Computed values

| formula | space group | functional | optical absorption per unit volume of a small spherical particle in water between 400 and 700 nm [μm²/μm³] | optical absorption per unit volume of a small spherical particle in water between 700 and 1350 nm [μm²/μm³] |
|---|---|---|---|---|
| CaRh4In3 | No. 123 | r2SCAN meta-GGA | 18 | 5.1 |
| Sc4RuRh2Sn | R-3m | r2SCAN meta-GGA | 17 | 7.4 |